Computed values

COOH adsorbed on Ir(111) with an Cl precoverage of 7.8 nm⁻², 1.03 nm² cell / r2SCAN+rVV10//rev-vdW-DF2 (remark: the same calculation in rev-vdW-DF2 missed its lab check on clean surfaces; the layer rearranges into a higher form than its reference, and a lower one may exist; the search may have missed a lower arrangement of the layer) / ΔEf (vs. H2O(g), CH4(g), H2(g)) 1.67 eV / change in E_ads with respect to the pristine surface (positive = less strongly bound) 0.62 eV
bixbyite In2O3 (Ia-3), Zr on In's site next to interstitial O, charge -1, on the In site with 6 O at 2.13 to 2.23 Å, atom: In with 7 O at 2.14 to 2.58 Å, 2.1 Å from the defect / PBEsol ΔSCF on r2SCAN geometries (remark: such values missed their lab check, which had only other elements) / ΔEB(In 3d) relative to the same site in the perfect lattice -0.53 eV / In 3d core-level binding energy shift relative to the average over In sites in the perfect crystal -0.52 eV
trinickel silicide (Pm-3m), Zr on the Si site (Zr_Si), rich limits set by the pure elements or spontaneous vacancies, ignoring other compounds / PBEsol on r2SCAN geometries (remark: not checked against measurements) / dissolution energy of Zr from bulk Zr (Ni-rich) -1.14 eV / dissolution energy of Zr from bulk Zr (Si-rich) 0.98 eV
H3PO4-mediated Ta–O bond scission in the Ta2O5 model cluster TaO(OH)2-OTaO(OH)2 in water, 2 further explicit waters, etchant at 1 mol/L, a path on which the metal first binds the new group / ωB97M-V/SMD//B3LYP-D4 (remark: this method missed its lab check; includes the metal's uptake of water; the metal may hold too few waters; forms with a further bridge, which can be much lower, were left out) / relative Gibbs energy of the pre-reactive complex (25 °C, separated reactants as zero) -57.9 kJ/mol / G(TS1) − G(separated reactants) for Ta–O formation at 25 °C -53.4 kJ/mol / relative free energy ΔG of IM1 at 25 °C (bond still intact, new ligand other than water at the metal centre, separated reactants taken as zero) -98.5 kJ/mol / free energy of the second transition state (formation of the Ta–O bond) relative to the isolated reactants at 25 °C -95.9 kJ/mol / second-intermediate free energy referenced to the free reactants (bond not yet broken, entering group other than water bonded to the metal, 25 °C) -124.4 kJ/mol / ΔG‡ for Ta-O bond cleavage via TS3 measured from the separated reactants at 25 °C -55.1 kJ/mol
rutile SnO2 (P42/mnm), Co on Sn's site, net spin 1 μB at charge 0 and 2 μB at charge -1, in a metastable form at charge -1 / DFT-HSE06 (remark: a lower electronic state was found) / total mass-weighted distortion ΔQ (0/-1) 1.61 amu^½ Å / largest atomic displacement between the 0 and -1 charge states 0.15 Å
reaction CH3CH(CH2)CH3* → CH3C(CH2)CH3* + H* on Al-terminated θ-CuAl2(001) precovered with 2.7 (Cp) per nm², 1.83 nm² cell / RPBE//rev-vdW-DF2 (remark: not checked against measurements; the layer rearranges into a higher form than its reference, and a lower one may exist) / ΔE_rxn (species adsorbed separately) -0.22 eV
the reaction MoCp2Cl2* → MoCp2Cl* + Cl* on Mo(110) precovered with 24.0 B per nm², 1.75 nm² cell / rev-vdW-DF2 (remark: this method missed its lab check on clean surfaces' barriers; the search may have missed a lower arrangement of the layer) / Ea from the adsorbed reactant 0.38 eV / ETS relative to the gas-phase reactant -1.63 eV
argutite (germanium dioxide), Zn on the Ge site (Zn_Ge), net spin 1 μB at charge -1 and 0 μB at charge -2 / DFT-r2SCAN / total mass-weighted distortion ΔQ (-1/-2) 0.85 amu^½ Å / largest atomic displacement between the -1 and -2 charge states 0.05 Å
slab model of the antipolar orthorhombic Pbca ZrO2 (201) surface (free-standing, 12 cation layers), indexed on a 10.1 × 5.3 × 5.1 Å cell, bare / LDA on r2SCAN+rVV10 geometries (remark: not checked against measurements) / E_surf (mean of both faces) 1.69 J/m^2 / E − E(bulk monoclinic P21/c) 356.8 meV per cation / total energy of the corresponding bulk phase relative to the bulk m-phase (P21/c) 26.4 meV per cation / magnitude of the vacuum potential step across the slab 0.00 eV
gas-phase reaction [Ga(OMe)]2 → 2 Ga(OMe) / ωB97M-V//PBE0-D3(BJ) (remark: not checked against measurements) / ΔrG (700 K, 1 bar) -1 kJ/mol
a-InZnO (In:Zn = 1:3), O atom (bonded to 2 In and 2 Zn; 3.90 Å from the defect) at interstitial H (charge +1; as a hydroxyl; nearest metals Zn at 2.4 Å, Zn at 2.4 Å, Zn at 2.6 Å, Zn at 2.6 Å and In at 2.6 Å) / DFT-r2SCAN (remark: not checked against measurements; a learned potential made the glass; without the cell's charged background, about 0.2 eV higher per unit of positive charge; with the core hole its sign may differ) / initial-state O 1s binding energy relative to the average for oxygen in the defect-free film 0.12 eV / O 1s binding energy shift in the initial-state approximation, relative to the same atom without the defect 0.02 eV
α-quartz silica (P3_221), Na interstitial defect neighboring Ga on the Si site (Na_i–Ga_Si), charge 0 / DFT-r2SCAN / Bader charge of one Si atom 4.2 Å from the defect center 3.25 e
the reaction MoOCl4* → MoOCl3* + Cl* on Si-terminated Mo3Si(110) precovered with 5.9 CH3 per nm², 1.35 nm² cell / r2SCAN+rVV10//rev-vdW-DF2 (remark: the same calculation in rev-vdW-DF2 missed its lab check on clean surfaces' barriers; the layer rearranges into a higher form than its reference, and a lower one may exist; no saddle, and the path may rise further) / barrier along the proposed path, relative to the gas-phase reactant -2.63 eV
the aqueous cleavage of the Ta-O bond of TaO(OH)2-OTaO(OH)2 (a cluster model of Ta2O5) by two HF, 3 further explicit waters, etchant at 1 mol/L, its parts already together, a path on which the metal first binds the new group / PBE0-D3(BJ)/SMD//B3LYP-D4 (remark: this method missed its lab check; the change with temperature is unreliable; rough, as its top isn't a saddle; the metal has fewer neighbors than in many solids, so may react far more easily than its film; the metal may hold too few waters; ωB97M-V's barriers on metals are below measured ones; forms with a further bridge, which can be much lower, were left out) / log10 of the per-bond transition state theory rate in s⁻¹ at 80 °C with 1 M preformed etchant complex 3.6
GeS2 in the amorphous state, one Kr atom / rev-vdW-DF2 on r2SCAN+rVV10 geometries (remark: not checked against measurements; a learned potential made the glass; in some cells what the saddle joins is unconfirmed, or the barrier is only a lower bound for its path) / median permeation barrier over 5 cells (highest point on the lowest-barrier path through the glass, relative to the free gas) 0.66 eV / median diffusion barrier over 5 cells (highest point on the lowest-barrier path through the glass, relative to the lowest-energy site) 0.93 eV
V_O + N near the interface of amorphous HfO2 on single-layer MoS2, 1.1 Å into the amorphous HfO2 from interface 1 / HSE06+D3(BJ) (remark: one site in one model; the defect moves or rebonds away from this site; this method missed its lab check) / +3/+1 transition energy above the valence-band top of single-layer MoS2 0.62 eV
a shorted capacitor of polar (Pca21) HfO2 (001) between Ti-ended TiN(111) electrodes, 8 cation planes thick, rock-salt TiN strained to fit the film, abrupt single-domain model, polarization counted from cubic fluorite, with 1/2 F added for each outermost cation at its top interface / RPBE on r2SCAN+rVV10 geometries (remark: not checked against measurements; such voltages were far off in lab checks, mostly with the wrong sign) / top-minus-bottom electron barrier asymmetry at D = 0, expressed as a voltage -0.10 V
diamond(111), with one H on each top C atom, C atom (in C6H18HfN3; bonded to 3 H and N; one of 6 alike) of the adsorbed product of the step C-H* + Hf(NMe2)4 → C-Hf(NMe2)3* + HNMe2, coverage 1.14 per nm² / r2SCAN ΔSCF on r2SCAN+rVV10 geometries (remark: its lab check passed, but had no case like this; the product may have lower forms) / C 1s core ionization energy (relative to the vacuum level of the surface with no adsorbate, calibrated using one experimental peak) 290.30 eV / EB(C 1s) − EB(substrate C 1s) 2.11 eV / initial-state term of ΔEB(C 1s) relative to the substrate line 0.91 eV / C 1s XPS shift due to final-state effects, measured from the substrate's own peak 1.20 eV
monoclinic As2Se3 (P21/c), interstitial Co / DFT-HSE06 (remark: a lower state may be missing; less sure for a partly filled d or f shell; a charge may not be stable; this method missed its lab check) / charge-state transition level (0/-2) referenced to the VBM 1.97 eV / charge-state transition level (0/-2) under the CBM 0.07 eV
ZrC (Fm-3m), Sc on Zr's site / DFT-r2SCAN (remark: not checked against measurements) / solution energy of Sc relative to bulk Sc and bulk Zr 0.97 eV
acid hydrolysis of the Hf–O bond in the HfO2 cluster model Hf(OH)3-OHf(OH)3 by aqueous H3O⁺, 4 further explicit waters, etchant at 1 mol/L, hydrolysis / ωB97M-V/SMD//B3LYP-D4 (remark: this method missed its lab check; the metal has fewer neighbors than in many solids, so may react far more easily than its film; the metal may hold too few waters; ωB97M-V's barriers on metals are below measured ones; forms with a further bridge, which can be much lower, were left out) / Gibbs free energy barrier at 25 °C (largest rise from the reactants or any preceding minimum) 60.4 kJ/mol / base-10 logarithm of the per-bond Eyring rate in s⁻¹ at 25 °C and an etchant concentration of 1 mol L⁻¹ 2.2
S at the Ru(0001)/N-terminated WC-type TaN(0001) coincidence interface, substituting on the most open Ru site, one solute atom per 1.01 nm², matched at 16:13 surface cells, rotated by 13.9°, TaN strained by 2.2% and 2.2% / DFT-r2SCAN (remark: not checked against measurements; an idealized interface, with no sites tried inside the TaN) / segregation energy relative to a substitutional site in bulk Ru (negative = favorable segregation) -0.25 eV
the reactant complex of the gas-phase protolysis AlH(CH3)(NH2) + NH3 → AlH(NH2)2 + CH4, singlet / ωB97X-D3(BJ) / r_H–C (bond formed during the reaction) 3.21 Å / MBO(H–C) for the bond formed during the reaction 0.00
amorphous indium gallium zinc oxide with an atomic ratio of In:Ga:Zn = 2:1:3, In atom (with a share of the trapped electrons; neighbours O at 2.13, 2.36, 2.37 and 2.41 Å; nearest metal Zn at 3.17 Å; 2.02 Å from the defect) at an O vacancy (charge 0; the missing O was bonded to 2 In and 1 Zn; nearest metals In at 2.0 Å, Zn at 2.3 Å, In at 2.6 Å, Zn at 2.6 Å and In at 3.0 Å) / HSE06 ΔSCF on r2SCAN geometries (remark: not checked against measurements; a learned potential made the glass; it may ionize in a larger cell) / In 3d chemical shift in binding energy, referenced to the average of all In sites in the defect-free film -0.84 eV